First-principles data

With DFT-PBEsol, we obtain for CaCdTl4 [Cmmm] an energy of formation of -0.16 eV/atom.

Calculations on LiSrSb [P-62m] with DFT (LDA) yield an energy of formation of -1.01 eV/atom.

Calculations on P3NSe3 [R3] with r2SCAN+rVV10 yield an energy of formation of -0.03 eV/atom.

Calculations on VO2F [P21/m] with r2SCAN+rVV10 yield an energy of formation of -2.66 eV/atom.

With r2SCAN+rVV10, we obtain for Li2BaS2 [I4/mmm] an energy of formation of -1.87 eV/atom.

With DFT-r2SCAN, we obtain for LiMg2Sn [Fm-3m] an energy of formation of -0.15 eV/atom.

With DFT-PBE, we obtain for NaGa2 [P6/mmm] an energy of formation of -0.12 eV/atom.

With DFT-HSE06, we obtain for Zn3WO6 [R3] an energy of formation of -1.73 eV/atom.

With DFT-r2SCAN, we obtain for Y6TeO12 [R-3] an energy of formation of -3.40 eV/atom.

With DFT-PBEsol, we obtain for Mg3Tl [Fm-3m] an energy of formation of -0.02 eV/atom.

Calculations on NiGeSe [P21/c] with r2SCAN+rVV10 yield an energy of formation of -0.35 eV/atom.

With r2SCAN+rVV10, we obtain for ordered PtGa0.5Al1.5 [Pn-3m] an energy of formation of -0.85 eV/atom.